Computed values

compound	symmetry	case	theory	remark	result
a shorted capacitor of tetragonal (P4mm) PbTiO3 (001) on SrO-ended SrRuO3(001) and under SrO-ended SrVO3(001)	-	17 cation planes thick, ending in TiO2, cubic perovskite SrRuO3 and cubic perovskite SrVO3 strained to fit the film, abrupt single-domain model, polarized away from the top interface, planes counted from the interface that the polarization points away from	r2SCAN+rVV10	not checked against measurements	out-of-plane polar cation-anion offset in cation plane 13 0.23 Å; out-of-plane polar cation-anion offset in cation plane 14 0.28 Å; out-of-plane polar cation-anion offset in cation plane 15 0.22 Å; out-of-plane polar cation-anion offset in cation plane 16 0.27 Å; out-of-plane polar cation-anion offset in cation plane 17 0.18 Å
reaction Al(CH3)2Cl* → Al(CH3)Cl* + CH3* on Al/Ni-terminated NiAl(110) precovered with 2.4 dmap per nm²	-	1.64 nm² cell, dmap: 1-dimethylamino-2-propoxide	harmonic transition-state theory on r2SCAN+rVV10//rev-vdW-DF2	the same calculation in rev-vdW-DF2 missed its lab check on clean surfaces' barriers; the layer has a lower arrangement that the search missed; the barrier may be too high, as the path starts above the reactants' lowest state; the layer rearranges into a higher form than its reference, and a lower one may exist; any barrier to entering the layer is left out; may be too fast, as any rise to the separated fragments isn't counted	log10 of the reaction probability per collision from the gas (300 °C, if the layer doesn't block it) -1.7
2H-phase MoTe₂ (P63/mmc) with 1.56% Br-for-Te substitution (dopant concentration 4.1×10²⁰ cm⁻³)	-	bulk, supercell with neutral dopants, fixed undoped r2SCAN+rVV10 lattice, Wyckoff site symmetry 3m, spin-orbit coupling omitted	LAK on r2SCAN+rVV10 geometries	not checked against measurements; another form is close in energy, and other methods may prefer it	dopant scattering potential for electrons (rms matrix element times cell volume, between states 0.89 Å⁻¹ apart and 0.05 eV from the band edge) 42 eV Å³
the reaction N2H4* → NH2NH* + H* on Mo(321) precovered with 6.3 I per nm²	-	1.11 nm² cell	RPBE//rev-vdW-DF2	the barrier may be too high, as the path starts above the reactants' lowest state	activation barrier from the adsorbed reactant 0.82 eV; reverse activation barrier from the separately adsorbed products 1.37 eV; energy of the transition state less that on the clean surface, both relative to the gas 0.68 eV
α-cristobalite SiO2(101) with 4.9 single silanols per nm²	-	N atom (in a molecule with no bond to the surface; bonded to 2 C and Zr; one of 4 alike) of intact adsorbed Zr(NMe2)4, coverage 0.61 per nm²	r2SCAN ΔSCF on r2SCAN+rVV10 geometries	not checked against measurements; at best metastable, as a reacted form is lower	core-level N 1s binding-energy shift (relative to N bonded to 2 C and Zr in gaseous Zr(NMe2)4) 0.68 eV; initial-state part of the N 1s shift (relative to N bonded to 2 C and Zr in gaseous Zr(NMe2)4) 1.27 eV; final-state (screening) part of the N 1s shift (relative to N bonded to 2 C and Zr in gaseous Zr(NMe2)4) -0.59 eV
SiO₂/4H-SiC(11̄00) interface with one nearby Si atom replaced by C	-	depth 0.3 Å on the 4H-SiC side of interface 2, 3C+1O coordination	HSE06	one site in one model; a metastable level; this method missed its lab check	transition level above valence band of 4H-SiC (+1/0) 0.19 eV; transition level below conduction band of 4H-SiC (+1/0) 2.95 eV; transition level above valence band of amorphous SiO2 (+1/0) 2.68 eV; transition level below conduction band of amorphous SiO2 (+1/0) 4.79 eV
amorphous mixed oxide of indium, gallium and zinc in the atomic proportions 2:1:1	-	O atom (bonded to 3 In and 1 Ga; 3.95 Å from the defect) at interstitial H (charge -1; as H on metal; nearest metals In at 1.8 Å, In at 1.9 Å, Zn at 2.7 Å, Zn at 3.0 Å and In at 3.2 Å)	r²SCAN	not checked against measurements; a learned potential made the glass; usually not the lowest form at this charge; without the cell's charged background, about 0.2 eV higher per unit of positive charge; with the core hole its sign may differ	initial-state O 1s binding-energy shift (relative to its element's mean in the defect-free film) -0.09 eV; initial-state O 1s binding-energy shift (relative to the same atom without the defect) 0.01 eV
a-Ti₆₀Al₁₅O₂₅	-	melt-quench model, fixed atomic positions	LDA + Kubo-Greenwood on PBEsol geometries	the same calculation in r2SCAN missed its lab check on glasses; a learned potential made the glass	residual resistivity 220 μΩ cm
amorphous ternary oxide containing gallium and zinc in a mole ratio of 1 to 2	-	Zn atom (bonded to 4 O; 3.60 Å from the defect) at an O vacancy with one H 2.4 Å away (charge -1; as H on metal; the missing O was bonded to 1 Ga and 3 Zn; the metals nearest to the vacant site are Zn at 1.6 Å, Ga at 1.8 Å, Zn at 2.0 Å, Zn at 2.5 Å and Zn at 3.5 Å)	HSE06 on r2SCAN geometries	such values missed their lab check; a learned potential made the glass; metals trap two of the electrons, and in HSE06 such forms are almost never as stable as charge +1	quadrupole coupling C_Q of ⁶⁷Zn 47.1 MHz
protonolysis reaction SnH₃Cl(g) + H₂(g) → SnH₄(g) + HCl(g)	-	-	ωB97X-D3(BJ)	-	Sn-Cl distance (reacting bond in the first reactant) 2.32 Å; Sn-Cl Mayer bond order (reacting bond in the first reactant) 0.94; Hirshfeld charge on the Sn in the first reactant 0.45 e; H-H distance (reacting bond in the second reactant) 0.76 Å; H-H Mayer bond order (reacting bond in the second reactant) 1.00
gaseous Se(OMe)2	-	name: dimethoxoselenium	G0W0@ωB97X-D3(BJ)//ωB97X-D3(BJ)	-	binding energy of occupied level 1 (counted from the highest, with levels of like energy grouped) 8.7 eV; binding energy of occupied level 2 (counted from the highest, with levels of like energy grouped) 11.0 eV; binding energy of occupied level 3 (counted from the highest, with levels of like energy grouped) 12.6 eV; binding energy of occupied level 4 (counted from the highest, with levels of like energy grouped) 14.5 eV; binding energy of occupied level 5 (counted from the highest, with levels of like energy grouped) 15.5 eV; binding energy of occupied level 6 (counted from the highest, with levels of like energy grouped) 15.8 eV
β-Si3N4	P63/m	O on N's site next to interstitial O, on the N site with 3 Si neighbours at a mean 1.73 Å, net spin 1 μB at charge 0 and 0 μB at charge -1	DD-r2SCAN	from an extrapolated curve; such barriers missed their lab check, and real ones can be far lower	Marcus capture barrier (electron capture at charge 0) 1.95 eV; classical capture barrier from the configuration-coordinate curves (hole capture at charge -1) 0.01 eV; Marcus capture barrier (hole capture at charge -1) 0.02 eV
ferroelectric o-phase (Pca21) Hf₀.₅Zr₀.₅O₂ (111) layer between two grounded Ru (0001) contacts	-	6 cation planes thick, ordered alloy, hcp Ru strained to fit the film, abrupt single-domain model, polarization counted from cubic fluorite, with Sr in place of all the outermost cations and 1 O removed for each outermost cation at its top interface, polarized toward the top interface	RPBE on r2SCAN+rVV10 geometries	not checked against measurements; rough, as the potential in the film isn't linear	shift of the top interface's electron barrier from the stoichiometric interface's 0.70 eV
a free-standing (100) film of 6 cation layers cut from rutile (P42/mnm) SnO2	-	2×1 cell, with 3 HF taken up on each face per 30 Å² cell	one-shot HSE06 on r2SCAN+rVV10 orbitals and geometries	not checked against measurements	surface energy (mean of both faces, relative to the crystal and free HF at 0 K) -0.7 J/m2; energy relative to the bulk rutile (P42/mnm) phase and free HF at 0 K -216.7 meV per cation; energy change from the bare film (per HF taken up, negative if favorable) -1.283 eV
hydrogen diffusion along the CSL heterointerface of Rh(111) and β-phase Si₃N₄(0001)	-	near-coincidence 25:3 cell, rotated through 30°, Si₃N₄ layer under 2% and 2% in-plane strain	PBEsol	the same calculation in r2SCAN missed its lab check; an idealized interface	activation energy including any defect formation (along [-101]) 0.67 eV; activation energy including any defect formation (along [1-21]) 0.67 eV; activation energy in the easiest direction minus the bulk's 0.18 eV; activation energy in the easiest direction minus the bulk's, plus the segregation energy -0.43 eV
bixbyite In₂O₃	Ia3̄	Hg_In, charge 0, spin 1/2, on the In site with 6 O at a mean 2.19 Å, about C2 symmetry, nucleus: O with 1 Hg at 2.13 Å and 3 In at 2.19 to 2.23 Å, with the most spin, mean of 2 alike	r2SCAN on HSE06 geometries	in a test radical the isotropic part was over 25% off the all-electron value	isotropic ¹⁷O hyperfine coupling a -51.5 MHz; axial ¹⁷O hyperfine coupling b (A∥ = a + 2b) -32.8 MHz